monoclinic CrVAs4 (space group Cm, monoclinic) by r2SCAN meta-GGA -> ρ × λ (worst axis) 98.7 ×10⁻¹⁶ Ω m²